Computed values

gas-phase reaction Si(NEtMe)4 → Si(NEtMe)3 + NEtMe by ωB97M-V//PBE0-D3(BJ) (remark: not checked against measurements) → bond dissociation enthalpy, ΔH_298 423.8 kJ mol⁻¹, ΔG_r at 298 K and 1 bar 359 kJ mol⁻¹, ΔG_r at 500 K and 1 bar 315 kJ mol⁻¹, ΔG_r at 700 K and 1 bar 271 kJ mol⁻¹
gas-phase reaction Sc(iPr-fmd)3 → Sc(iPr-fmd)2 + iPr-fmd, iPr-fmd: N,N'-diisopropylformamidinato by PBE0-D3(BJ) (remark: not checked against measurements) → bond dissociation enthalpy, ΔH_298 461.3 kJ mol⁻¹, ΔS(298 K, 1 bar) for the reaction 261 J/(mol K)
the gas-phase reaction ZnMe(OEt) → Zn(OEt) + Me by ωB97M-V//PBE0-D3(BJ) (remark: this method missed its lab check) → bond dissociation enthalpy, ΔH_298 319.2 kJ mol⁻¹, ΔG_r at 298 K and 1 bar 277 kJ mol⁻¹, ΔG_r at 500 K and 1 bar 246 kJ mol⁻¹, ΔG_r at 700 K and 1 bar 215 kJ mol⁻¹
the gas-phase reaction HfCl3(acac) → HfCl2(acac) + Cl, acac: acetylacetonato by r2SCAN-D4//PBE0-D3(BJ) (remark: not checked against measurements) → bond dissociation enthalpy, ΔH_298 411.4 kJ mol⁻¹
the gas-phase reaction BH3(NCMe) → BH3 + MeCN, NCMe: acetonitrile by ωB97M(2)//PBE0-D3(BJ) (remark: this method missed its lab check) → bond dissociation enthalpy, ΔH_298 82.5 kJ mol⁻¹
gas-phase reaction SiH3(NHtBu) → SiH3 + NHtBu by r2SCAN-D4//PBE0-D3(BJ) (remark: not checked against measurements) → bond dissociation enthalpy, ΔH_298 370.1 kJ mol⁻¹
gas-phase reaction Y(dmap)3 → Y(dmap)2 + dmap, dmap: 1-dimethylamino-2-propoxo by ωB97M-V//PBE0-D3(BJ) (remark: not checked against measurements; the functionals disagree widely) → bond dissociation enthalpy, ΔH_298 553.4 kJ mol⁻¹, ΔG_r at 298 K and 1 bar 487 kJ mol⁻¹, ΔG_r at 500 K and 1 bar 440 kJ mol⁻¹, ΔG_r at 700 K and 1 bar 393 kJ mol⁻¹
gas-phase reaction InH2Ph → InH2 + Ph by PBE0-D3(BJ) (remark: not checked against measurements) → bond dissociation enthalpy, ΔH_298 300.8 kJ mol⁻¹, ΔS(298 K, 1 bar) for the reaction 162 J/(mol K)
gas-phase reaction V(OiPr)4 → V(OiPr)3 + OiPr by r2SCAN-D4//PBE0-D3(BJ) (remark: not checked against measurements) → bond dissociation enthalpy, ΔH_298 370.3 kJ mol⁻¹
gas-phase reaction Ir(Me-amd)(C2H4)2 → Ir(Me-amd)(C2H4) + C2H4, Me-amd: N,N'-dimethylacetamidinato by ωB97M-V//PBE0-D3(BJ) (remark: not checked against measurements) → bond dissociation enthalpy, ΔH_298 199.9 kJ mol⁻¹, ΔG_r at 298 K and 1 bar 148 kJ mol⁻¹, ΔG_r at 500 K and 1 bar 112 kJ mol⁻¹, ΔG_r at 700 K and 1 bar 77 kJ mol⁻¹
the gas-phase reaction In(nPr)Cl2 → InCl2 + nPr by PBE0-D3(BJ) (remark: not checked against measurements) → bond dissociation enthalpy, ΔH_298 239.2 kJ mol⁻¹, ΔS(298 K, 1 bar) for the reaction 181 J/(mol K)
gas-phase reaction Ta(NEt)H3 → Ta(NEt)H2 + H by PBE0-D3(BJ) (remark: not checked against measurements) → bond dissociation enthalpy, ΔH_298 323.5 kJ mol⁻¹, ΔS(298 K, 1 bar) for the reaction 117 J/(mol K)